Calculated properties

## La4SnBiN (Cmcm)
r2SCAN+rVV10 results
mean Bader charge (La): 1.38 e
mean Bader charge (Sn): -2.00 e
mean Bader charge (Bi): -1.75 e
mean Bader charge (N): -1.78 e

## Ca2Ag3USe6 (C2/m)
r2SCAN+rVV10 results
mean Bader charge (Ag): 0.41 e
mean Bader charge (Ca): 1.48 e
mean Bader charge (U): 2.00 e
mean Bader charge (Se): -1.03 e

## RbKReBr6 (rubidium potassium rhenium bromide) (P-31c)
r2SCAN+rVV10 results
mean Bader charge (Rb): 0.86 e
mean Bader charge (K): 0.87 e
mean Bader charge (Re): 1.51 e
mean Bader charge (Br): -0.54 e

## Zr4Co3In16 (P4/mmm)
r2SCAN results
mean Bader charge (Zr): 1.21 e
mean Bader charge (Co): -0.49 e
mean Bader charge (In): -0.21 e

## intermetallic Y2ScNi (Pnma)
r2SCAN results
mean Bader charge (Ni): -2.81 e

## Mn2Fe3TiP6O24 (P1)
r2SCAN+U results
mean Bader charge (Mn): 1.78 e
mean Bader charge (Fe): 2.06 e
mean Bader charge (Ti): 2.49 e
mean Bader charge (P): 3.90 e
mean Bader charge (O): -1.48 e

## Tl4CaBr6 (thallium calcium bromide) (R-3c)
r2SCAN+rVV10 results
mean Bader charge (Tl): 0.69 e
mean Bader charge (Ca): 1.54 e
mean Bader charge (Br): -0.72 e

## Fr3Mn2Cl7 (I4/mmm)
r2SCAN+U+rVV10 results
mean Bader charge (Fr): 0.88 e
mean Bader charge (Mn): 1.47 e
mean Bader charge (Cl): -0.79 e

## NH4ZrF5·H2O (P21/c)
r2SCAN+rVV10 results
mean Bader charge (N): -1.16 e
mean Bader charge (H): 0.56 e
mean Bader charge (Zr): 2.88 e
mean Bader charge (O): -1.26 e
mean Bader charge (F): -0.76 e

## BaSr2SnN (barium strontium tin nitride) (P4/mmm)
r2SCAN+rVV10 results
mean Bader charge (Ba): 1.15 e
mean Bader charge (Sr): 1.35 e
mean Bader charge (Sn): -2.06 e
mean Bader charge (N): -1.80 e

## B11 AgTi (P4/nmm)
r2SCAN results
mean Bader charge (Ti): 0.76 e
mean Bader charge (Ag): -0.74 e

## Fe5ZnGa2 (I4/mmm)
r2SCAN results
mean Bader charge (Fe): 0.07 e
mean Bader charge (Zn): -0.07 e
mean Bader charge (Ga): -0.13 e

## MnFeCoGe (manganese iron cobalt germanide) (F-43m)
r2SCAN results
mean Bader charge (Mn): 0.37 e
mean Bader charge (Fe): 0.16 e
mean Bader charge (Co): -0.16 e
mean Bader charge (Ge): -0.37 e

## Sc5Zr2 (C2/c)
r2SCAN results
mean Bader charge (Sc): 0.86 e
mean Bader charge (Zr): -2.15 e

## AgMgRhF6 (silver magnesium rhodium fluoride) (P-31c)
r2SCAN results
mean Bader charge (Ag): 0.86 e
mean Bader charge (Mg): 1.79 e
mean Bader charge (Rh): 1.64 e
mean Bader charge (F): -0.72 e

## ordered Ba1.5Sr1.5Pd2 (Amm2)
r2SCAN results
mean Bader charge (Ba): 1.05 e
mean Bader charge (Sr): 0.92 e
mean Bader charge (Pd): -1.48 e

## Ag4GeTe3 (Cc)
r2SCAN+rVV10 results
mean Bader charge (Ag): 0.14 e
mean Bader charge (Ge): 0.38 e
mean Bader charge (Te): -0.31 e

## Rh2ZrSb (rhodium zirconium antimonide) (P63/mmc)
r2SCAN results
mean Bader charge (Rh): -0.98 e
mean Bader charge (Zr): 1.75 e
mean Bader charge (Sb): 0.21 e

## Fe2RuI8 (iron ruthenium iodide) (C2/m)
r2SCAN+U+rVV10 results
mean Bader charge (Fe): 1.08 e
mean Bader charge (Ru): 0.44 e
mean Bader charge (I): -0.32 e

## Fr5RbH6 (francium rubidium hydride) (C2/m)
r2SCAN+rVV10 results
mean Bader charge (Fr): 0.75 e
mean Bader charge (Rb): 0.79 e
mean Bader charge (H): -0.76 e

## Y2Ta4Zn3N3 (yttrium tantalum zinc nitride) (C2/c)
r2SCAN results
mean Bader charge (Y): 1.65 e
mean Bader charge (Ta): 1.16 e
mean Bader charge (Zn): -0.80 e
mean Bader charge (N): -1.85 e

## intermetallic Ba3Mg2 (P-3m1)
r2SCAN results
mean Bader charge (Ba): 0.84 e
mean Bader charge (Mg): -1.26 e

## intermetallic LaCr4Al8 (I4/mmm)
r2SCAN results
mean Bader charge (La): 1.31 e
mean Bader charge (Cr): -0.35 e
mean Bader charge (Al): 0.01 e

## Ba5Bi3F (barium bismuth fluoride) (I4/mcm)
r2SCAN+rVV10 results
mean Bader charge (Ba): 1.28 e
mean Bader charge (Bi): -1.84 e
mean Bader charge (F): -0.89 e

## Ti6Fe5Pt (Cmmm)
r2SCAN results
mean Bader charge (Ti): 1.27 e
mean Bader charge (Fe): -1.11 e
mean Bader charge (Pt): -2.11 e

## intermetallic Y3NiIn2Ga3 (P-62m)
r2SCAN results
mean Bader charge (Y): 1.57 e
mean Bader charge (Ni): -0.88 e
mean Bader charge (In): -1.22 e
mean Bader charge (Ga): -0.46 e

## Cu2Gd2O2TeSe (P4mm)
r2SCAN results
mean Bader charge (Gd): 2.05 e
mean Bader charge (Cu): 0.29 e
mean Bader charge (O): -1.37 e
mean Bader charge (Te): -0.91 e
mean Bader charge (Se): -1.04 e

## MgGa2F6 (magnesium gallium fluoride) (C2/c)
r2SCAN results
mean Bader charge (Mg): 1.80 e
mean Bader charge (Ga): 1.52 e
mean Bader charge (F): -0.81 e

## intermetallic TaCoZn (Cmcm)
r2SCAN results
mean Bader charge (Ta): 1.20 e
mean Bader charge (Co): -1.06 e
mean Bader charge (Zn): -0.14 e

## ZnCu2GeTe3S (Cm)
r2SCAN+rVV10 results
mean Bader charge (Cu): 0.30 e
mean Bader charge (Zn): 0.67 e
mean Bader charge (Ge): 0.63 e
mean Bader charge (Te): -0.35 e
mean Bader charge (S): -0.83 e

## NbMn4Ni15 (P4/mmm)
r2SCAN results
mean Bader charge (Nb): 1.27 e
mean Bader charge (Mn): 0.68 e
mean Bader charge (Ni): -0.27 e

## AgRbSeCl6 (P312)
r2SCAN+rVV10 results
mean Bader charge (Rb): 0.88 e
mean Bader charge (Ag): 0.65 e
mean Bader charge (Se): 1.30 e
mean Bader charge (Cl): -0.47 e